Simulation summary

Formula, Case, Functional, Remark, Result
α-cristobalite SiO2(101) with 4.9 Q³ silanols/nm², "C atom (in C8H21HfN2S; bonded to 3 H and C; one of 4 alike) of the adsorbed product of the step O-Hf(NEt2)3* + H2S → O-Hf(NEt2)2(SH)* + HNEt2 (earlier: Hf(NEt2)4 binds at O-H and loses NEt2 as HNEt2), 0.61 nm⁻² coverage", r2SCAN+rVV10, the product may have lower forms, bond length d(C-H) 1.09 Å; bond distance R(C–C) 1.53 Å; height above the topmost non-hydrogen atom of the adsorbate-free surface 5.0 Å
bare a-Al2O3, "C atom (bonded to H and 2 C) of intact adsorbed acetylacetone (enol), 0.90 nm⁻² coverage", r2SCAN+rVV10, "one small patch, and a learned potential made the glass; at best metastable, as a reacted form is lower", bond length d(C-H) 1.08 Å; shortest C–C bond length 1.35 Å; largest bonded C–C distance 1.49 Å; height above the topmost non-hydrogen atom of the adsorbate-free surface 2.5 Å